Pt5Fe (Cmmm)
functional: r2SCAN
elastic stiffness C11: 336 GPa
elastic stiffness C12: 211 GPa
elastic stiffness C13: 215 GPa
elastic stiffness C22: 339 GPa
elastic stiffness C23: 209 GPa
elastic stiffness C33: 336 GPa